trigonal Fe$_{2}$Al$_{3}$ (space group No. 164) was studied in DFT-r2SCAN (remark: not the ground state; doubtful), where its Voigt–Reuss–Hill shear modulus equals 65.65 GPa, its Hill-averaged Young's modulus equals 165.0 GPa, its second-order elastic constant C$_{11}$ equals 204.5 GPa, its second-order elastic constant C$_{12}$ equals 95.85 GPa, its second-order elastic constant C$_{13}$ equals 33.60 GPa and its second-order elastic constant C$_{33}$ equals 282.6 GPa. Within PET-OMat-S (machine-learned potential), MnCo4MgAl2 (space group Pmmm) is found to have a Voigt–Reuss–Hill shear modulus of 89.94 GPa, a Hill-averaged Young's modulus of 225.8 GPa, a Voigt-Reuss-Hill Poisson ratio ν$_{VRH}$ of 0.256, a longitudinal sound velocity v$_{l}$ (polycrystalline) of 6.538 km/s, a polycrystalline transverse sound velocity of 3.747 km/s and a Debye characteristic temperature from elastic data of 542.0 K. tetragonal Cu$_{2}$CoAl$_{3}$ (space group No. 123) was studied in SevenNet-l3i5 (machine-learned potential) (remark: doubtful: it relaxed to a cell whose proportions differ from the given one's by over 8%), where its Voigt–Reuss–Hill shear modulus equals 35.74 GPa, its Hill-averaged Young's modulus equals 98.56 GPa, its second-order elastic constant C$_{11}$ equals 200.4 GPa, its second-order elastic constant C$_{12}$ equals 125.5 GPa, its second-order elastic constant C$_{13}$ equals 127.4 GPa and its second-order elastic constant C$_{33}$ equals 127.6 GPa. triclinic CsGeS$_{3}$ (space group No. 2) was studied in PET-OMat-S (machine-learned potential), where its Voigt–Reuss–Hill shear modulus equals 8.79 GPa, its Hill-averaged Young's modulus equals 22.56 GPa, its Voigt-Reuss-Hill Poisson ratio ν$_{VRH}$ equals 0.284, its longitudinal sound velocity v$_{l}$ (polycrystalline) equals 3.005 km/s, its polycrystalline transverse sound velocity equals 1.650 km/s and its Debye characteristic temperature from elastic data equals 174.2 K. Within MACE-MPA-0 (machine-learned potential), orthorhombic Ti$_{3}$NbRu$_{3}$Co (space group No. 38) is found to have a Voigt–Reuss–Hill shear modulus of 68.36 GPa, a Hill-averaged Young's modulus of 184.4 GPa, a Voigt-Reuss-Hill Poisson ratio ν$_{VRH}$ of 0.348, a longitudinal sound velocity v$_{l}$ (polycrystalline) of 5.883 km/s, a polycrystalline transverse sound velocity of 2.838 km/s and a Debye characteristic temperature from elastic data of 388.2 K. orthorhombic AuNaS (space group No. 63) was studied in DFT-PBEsol, where its Voigt–Reuss–Hill shear modulus equals 8.03 GPa, its Hill-averaged Young's modulus equals 21.48 GPa, its Voigt-Reuss-Hill Poisson ratio ν$_{VRH}$ equals 0.337, its longitudinal sound velocity v$_{l}$ (polycrystalline) equals 2.308 km/s and its polycrystalline transverse sound velocity equals 1.143 km/s. Within PET-OMat-S (machine-learned potential), cubic silver tantalate (on the lattice of KTaO3) is found to have a Voigt–Reuss–Hill shear modulus of 79.18 GPa, a Hill-averaged Young's modulus of 208.1 GPa, a second-order elastic constant C$_{11}$ of 365.0 GPa, a second-order elastic constant C$_{12}$ of 97.02 GPa, a second-order elastic constant C$_{44}$ of 54.88 GPa and a Voigt-Reuss-Hill Poisson ratio ν$_{VRH}$ of 0.314. Within DFT-PBEsol, PbTeWO6 (space group P3) is found to have a Voigt–Reuss–Hill shear modulus of 29.57 GPa, a Hill-averaged Young's modulus of 74.89 GPa, a second-order elastic constant C$_{11}$ of 142.8 GPa, a second-order elastic constant C$_{12}$ of 74.62 GPa and a second-order elastic constant C$_{13}$ of 25.52 GPa. monoclinic Li$_{9}$Zn$_{2}$ (space group No. 12) was studied in MACE-MPA-0 (machine-learned potential), where its Voigt–Reuss–Hill shear modulus equals 8.56 GPa, its Hill-averaged Young's modulus equals 22.81 GPa, its Voigt-Reuss-Hill Poisson ratio ν$_{VRH}$ equals 0.333, its longitudinal sound velocity v$_{l}$ (polycrystalline) equals 4.510 km/s, its polycrystalline transverse sound velocity equals 2.257 km/s and its Debye characteristic temperature from elastic data equals 291.1 K. Within PET-OMat-S (machine-learned potential), monoclinic Co$_{3}$PdNi$_{4}$ (space group No. 8) is found to have a Voigt–Reuss–Hill shear modulus of 89.55 GPa, a Hill-averaged Young's modulus of 228.8 GPa, a Voigt-Reuss-Hill Poisson ratio ν$_{VRH}$ of 0.278, a longitudinal sound velocity v$_{l}$ (polycrystalline) of 5.562 km/s, a polycrystalline transverse sound velocity of 3.087 km/s and a Debye characteristic temperature from elastic data of 454.3 K. TlSe-type thallium indium ditelluride was studied in PET-OMAD-S (machine-learned potential), where its Voigt–Reuss–Hill shear modulus equals 12.92 GPa, its Hill-averaged Young's modulus equals 32.80 GPa, its second-order elastic constant C$_{11}$ equals 34.24 GPa, its second-order elastic constant C$_{12}$ equals 16.08 GPa, its second-order elastic constant C$_{13}$ equals 15.60 GPa and its second-order elastic constant C$_{33}$ equals 54.28 GPa. hexagonal Sr$_{2}$NiCuP$_{2}$ (space group No. 187) was studied in PET-OMat-S (machine-learned potential), where its Voigt–Reuss–Hill shear modulus equals 44.46 GPa, its Hill-averaged Young's modulus equals 109.7 GPa, its second-order elastic constant C$_{11}$ equals 148.3 GPa, its second-order elastic constant C$_{12}$ equals 43.76 GPa, its second-order elastic constant C$_{13}$ equals 34.78 GPa and its second-order elastic constant C$_{33}$ equals 104.9 GPa. Within PET-MAD-S 1.6 (machine-learned potential), TaRh (space group R-3m) is found to have a Voigt–Reuss–Hill shear modulus of 44.04 GPa, a Hill-averaged Young's modulus of 123.7 GPa, a total-energy difference E − E_Pmma of 189.0 meV per atom, a Voigt-Reuss-Hill Poisson ratio ν$_{VRH}$ of 0.405, a longitudinal sound velocity v$_{l}$ (polycrystalline) of 4.313 km/s and a polycrystalline transverse sound velocity of 1.726 km/s. Within PET-OMat-S (machine-learned potential), Mn2TiS4 (space group Cm) is found to have a Voigt–Reuss–Hill shear modulus of 47.52 GPa, a Hill-averaged Young's modulus of 103.7 GPa, a Voigt-Reuss-Hill Poisson ratio ν$_{VRH}$ of 0.091, a longitudinal sound velocity v$_{l}$ (polycrystalline) of 4.945 km/s, a polycrystalline transverse sound velocity of 3.317 km/s and a Debye characteristic temperature from elastic data of 430.7 K. rhombohedral Ca$_{3}$Sc$_{4}$O$_{9}$ (space group No. 146) was studied in SevenNet-0+D3(BJ) (machine-learned potential), where its Voigt–Reuss–Hill shear modulus equals 58.11 GPa, its Hill-averaged Young's modulus equals 153.0 GPa, its second-order elastic constant C$_{11}$ equals 234.1 GPa, its second-order elastic constant C$_{12}$ equals 108.3 GPa, its second-order elastic constant C$_{13}$ equals 73.74 GPa and its second-order elastic constant C$_{33}$ equals 267.7 GPa. Within SevenNet-0 (machine-learned potential), rhombohedral MnInAsSe (space group No. 160) (remark: not the ground state) is found to have a Voigt–Reuss–Hill shear modulus of 15.81 GPa, a Hill-averaged Young's modulus of 42.67 GPa, a second-order elastic constant C$_{11}$ of 74.11 GPa, a second-order elastic constant C$_{12}$ of 41.07 GPa, a second-order elastic constant C$_{13}$ of 31.47 GPa and a second-order elastic constant C$_{33}$ of 70.77 GPa. hexagonal Ba$_{2}$AuCuAs$_{2}$ (space group No. 187) was studied in PET-OMat-S (machine-learned potential), where its Voigt–Reuss–Hill shear modulus equals 28.62 GPa, its Hill-averaged Young's modulus equals 72.51 GPa, its second-order elastic constant C$_{11}$ equals 100.8 GPa, its second-order elastic constant C$_{12}$ equals 36.35 GPa, its second-order elastic constant C$_{13}$ equals 30.33 GPa and its second-order elastic constant C$_{33}$ equals 76.53 GPa. Within SevenNet-0 (machine-learned potential), Ca2YRuO6 (space group C2/m) (remark: not the ground state) is found to have a Voigt–Reuss–Hill shear modulus of 51.86 GPa, a Hill-averaged Young's modulus of 138.3 GPa, a Voigt-Reuss-Hill Poisson ratio ν$_{VRH}$ of 0.333, a longitudinal sound velocity v$_{l}$ (polycrystalline) of 6.745 km/s, a polycrystalline transverse sound velocity of 3.375 km/s and a Debye characteristic temperature from elastic data of 475.1 K. Within DFT-r2SCAN, CdTa2O6 (space group P42/mnm) is found to have a Voigt–Reuss–Hill shear modulus of 78.59 GPa, a Hill-averaged Young's modulus of 209.1 GPa, a second-order elastic constant C$_{11}$ of 259.2 GPa, a second-order elastic constant C$_{12}$ of 178.8 GPa and a second-order elastic constant C$_{13}$ of 151.9 GPa. hexagonal ZrS$_{2}$ (zirconium(IV) sulfide) (space group No. 186) was studied in rVV10, where its Voigt–Reuss–Hill shear modulus equals 20.72 GPa, its Hill-averaged Young's modulus equals 52.67 GPa, its second-order elastic constant C$_{11}$ equals 130.1 GPa, its second-order elastic constant C$_{12}$ equals 28.23 GPa and its second-order elastic constant C$_{13}$ equals 12.03 GPa. Within MACE-MPA-0 (machine-learned potential), double perovskite barium manganese tungstate (remark: not the ground state) is found to have a Voigt–Reuss–Hill shear modulus of 54.43 GPa, a Hill-averaged Young's modulus of 142.9 GPa, a second-order elastic constant C$_{11}$ of 184.1 GPa, a second-order elastic constant C$_{12}$ of 98.69 GPa, a second-order elastic constant C$_{44}$ of 64.00 GPa and a Voigt-Reuss-Hill Poisson ratio ν$_{VRH}$ of 0.313. CeCu3B2 (space group P6/mmm) was studied in PET-OMat-S (machine-learned potential), where its Voigt–Reuss–Hill shear modulus equals 70.55 GPa, its Hill-averaged Young's modulus equals 181.7 GPa, its second-order elastic constant C$_{11}$ equals 235.8 GPa, its second-order elastic constant C$_{12}$ equals 88.31 GPa, its second-order elastic constant C$_{13}$ equals 118.1 GPa and its second-order elastic constant C$_{33}$ equals 169.5 GPa. Within PET-OMAD-S (machine-learned potential), monoclinic Mg$_{2}$Cd$_{2}$TeSe$_{3}$ (space group No. 8) is found to have a Voigt–Reuss–Hill shear modulus of 12.68 GPa, a Hill-averaged Young's modulus of 34.75 GPa, a maximum phonon frequency at Γ (simulation cell) of 285.7 1/cm, a total-energy difference E − E(ordered C2) of -0.379 meV per atom, a Voigt-Reuss-Hill Poisson ratio ν$_{VRH}$ of 0.370 and a longitudinal sound velocity v$_{l}$ (polycrystalline) of 3.650 km/s. Within MACE-MPA-0 (machine-learned potential), tetragonal AlRuNi$_{2}$C (space group No. 123) is found to have a Voigt–Reuss–Hill shear modulus of 73.05 GPa, a Hill-averaged Young's modulus of 194.0 GPa, a second-order elastic constant C$_{11}$ of 299.1 GPa, a second-order elastic constant C$_{12}$ of 108.1 GPa, a second-order elastic constant C$_{13}$ of 123.5 GPa and a second-order elastic constant C$_{33}$ of 397.1 GPa.